Simulation summary

GGA-PBE run on wurtzite AlAs [P63mc] finished: cell length a = 4.047 Å, unit-cell parameter c = 6.651 Å, mass per unit volume = 3.588 g/cc, average nearest-neighbor distance = 2.481 Å, avg. distance from As to its 4 NNs = 2.483 Å; vs measured: AlAs (zincblende, F-43m): density = 3.7 g/cm³ (298 K)
GGA-PBEsol run on Ge2SSe, Ge-site Bi (next to 2 S and 1 Se) in a sheet, 1/16 substitution finished: cell length a = 3.890 Å, cell parameter along the b axis = 4.065 Å, vertical height h between the lowest and highest atoms = 2.636 Å, average of the 3 shortest interatomic distances from the doping site = 2.825 Å, relative change in area per atom = 1.142 %
r²SCAN run on SnGe2N4 [Pm, no. 6] finished: cell length a = 8.194 Å, cell parameter along the b axis = 3.193 Å, unit-cell parameter c = 8.262 Å, mass per unit volume = 5.580 g/cc, average nearest-neighbor distance = 1.875 Å, lattice parameter β (conventional cell) = 118.2 °
rev-vdW-DF2 run on copper iron chloride (CuFeCl4) [C2/m, no. 12] finished: cell length a = 11.60 Å, cell parameter along the b axis = 3.437 Å, unit-cell parameter c = 6.308 Å, mass per unit volume = 3.479 g/cc, average nearest-neighbor distance = 2.396 Å, lattice parameter β (conventional cell) = 97.55 °
GGA-PBEsol run on gallium aluminum nitride (Ga5Al3N8) [P3m1, no. 156], Al-site Mn (site 1 of 3), doped with 11.1% manganese finished: cell length a = 3.164 Å, unit-cell parameter c = 20.43 Å, average of the 4 shortest interatomic distances from the doping site = 1.964 Å, volume change per atom = 0.403 %
rev-vdW-DF2 run on Ge2BiSb3Te8 [Pm, no. 6] finished: cell length a = 7.457 Å, cell parameter along the b axis = 4.294 Å, unit-cell parameter c = 14.04 Å, mass per unit volume = 6.535 g/cc, average nearest-neighbor distance = 2.984 Å, lattice parameter β (conventional cell) = 100.2 °
GGA-PBEsol run on TaNbWSe4S2, 2D sheet finished: cell length a = 3.329 Å, cell parameter along the b axis = 17.30 Å, vertical height h between the lowest and highest atoms = 3.489 Å
GGA-PBE run on NaTl (sodium thallide), film, in (110) orientation,, thickness ≈ 8 Å finished: cell length a = 3.847 Å, cell parameter along the b axis = 5.440 Å, average nearest-neighbor distance = 3.280 Å, vertical height h between the lowest and highest atoms = 5.667 Å